Cd2Zn2SSe3 [P3m1] was studied in DFT (LDA) (remark: doubtful), where its static permittivity equals 10.

Within DFT (r2SCAN), NaLi₂AlF₆ [R3̄, No. 148] is found to have a static permittivity of 7.